Simulation summary

Compound, Symmetry, Case, Method, Remark, Specific surface energy [J m⁻²]
rhombohedral TaCoNiSi3 (11-20), "R3m, rhombohedral", film thickness 7.7 Å, HSE12s, doubtful: it includes the strain energy of another functional's geometry, 2.16
tetragonal TiMn2Ga5 (100), "I4/mmm, tetragonal", film thickness 7.6 Å, vdW-DF-C09, doubtful: it includes the strain energy of another functional's geometry, 1.77
hexagonal Sc6IrSb2 (10-10), "P-62m, hexagonal", film thickness 13.2 Å, PBEsol, -, 1.13
tetragonal NiAlS2 (110), "I-42d, tetragonal", film thickness 3.7 Å, r2SCAN, doubtful: it includes the strain energy of another functional's geometry, 0.46
trigonal La3ZnIn2 (10-10), "P-3m1, trigonal", film thickness 9.4 Å, PET-MAD-S 1.6 (machine-learned potential), -, 0.84
tetragonal Pt2Pd3Cu (101), "P4/mmm, tetragonal", film thickness 10.7 Å, r2SCAN+SOC, doubtful: it includes the strain energy of another functional's geometry, 1.84
tetragonal SrCuGaN (100), "P4/nmm, tetragonal", film thickness 11.2 Å, r2SCAN+SOC, doubtful: it includes the strain energy of another functional's geometry, 1.01
monoclinic ScSbO4 (001), "P2_1/c, monoclinic", film thickness 13.2 Å, HSE06, -, 1.46
tetragonal CdZn4SSe4 (100), "I-4m2, tetragonal", film thickness 8.0 Å, HSE12, doubtful: it includes the strain energy of another functional's geometry, 0.36
φ-AgIn2 (100), "I4/mcm, tetragonal", film thickness 13.6 Å, HSE06, doubtful: it includes the strain energy of another functional's geometry, 0.66
tetragonal Y3ScAg2 (101), "P4/mmm, tetragonal", film thickness 17.0 Å, PBEsol, -, 1.26
RhNi4Cu4, I4/mmm, "(100) surface, 7.6 Å film", PBEsol, -, 2.34